DFT results

ScPb2NbO6 [Amm2] (-1.5% biaxial strain in the (001) plane) was studied in MS2, where its volume equals 14 Å³/atom.

Within WC, SnAu [P6$_{3}$mc] (on the lattice of SnGe) is found to have a calculated band gap of 0.0 eV. In the lab, unstrained SnAu (B8_1, P63/mmc) shows a band gap of 0 eV (a metal, no gap).

Within PBEsol, zincblende SiC (+1% uniaxial strain along [001]) is found to have an energy relative to the unstrained cell of 1.048 meV/atom and a uniaxial stress, positive in tension of 3.209 GPa.

Li7TaO6 [R3] was studied in PBE, where its volume equals 9 Å³/atom.

Within PBE, Mn$_{6}$PbGaC$_{2}$ [P4/mmm] is found to have a volume of 12 Å³/atom.

CaNi$_{5}$ [P6/mmm] was studied in PBEsol, where its density of states within about 0.2 eV of the Fermi level equals 1.205 states/eV per atom, its spin polarisation near the Fermi level equals -44.54 % and its largest spin moment on one atom equals 0.475 μB.

Al4PAs3 [Amm2] was studied in PBE, where its volume equals 23 Å³/atom.

Ta$_{2}$NbBiO$_{10}$ [Pm] was studied in PET-OMat-S (machine-learned potential), where its volume equals 15 Å³/atom.

Hf$_{3}$SSe$_{5}$ [R3] was studied in r2SCAN+D3(BJ) (remark: doubtful), where its hole mass (harmonic mean over directions) equals 0.348 m_e.

HgZn$_{3}$S$_{2}$Se$_{2}$ [P3m1] was studied in SevenNet-0 (machine-learned potential), where its lowest optical phonon at the zone centre (negative if imaginary) equals 30.43 cm⁻¹.

Within SevenNet-l3i5 (machine-learned potential), Al2LuO6Y [P4/mmm] is found to have a lowest optical phonon at the zone centre (negative if imaginary) of -266.1 cm⁻¹.

Nb$_{2}$Ru$_{4}$CuAl$_{3}$ [Amm2] (+1.6% biaxial strain in the (010) plane, other dimensions held) was studied in LDA, where its density of states within about 0.2 eV of the Fermi level equals 0.528 states/eV per atom, its energy relative to the unstrained cell equals 10.70 meV/atom and its mean in-plane stress, positive in tension equals 7.268 GPa.

Zn$_{2}$GaAl$_{3}$O$_{8}$ [Cm] (-4.5% biaxial strain in the (010) plane, other dimensions held) was studied in LDA (remark: doubtful), where its hole mass (harmonic mean over directions) equals 1.622 m_e.

Within LDA, As2AlN3 [R3] is found to have a density of states within about 0.4 eV of the Fermi level of 0.285 states/eV per atom.

Within PW91, GaB$_{2}$As$_{3}$ [Imm2] (+1% biaxial strain in the (001) plane) is found to have a calculated band gap of 0.5 eV.

Within PBEsol, Zr$_{10}$AlIn$_{6}$Sn [P-31m] is found to have a density of states within about 0.4 eV of the Fermi level of 0.967 states/eV per atom.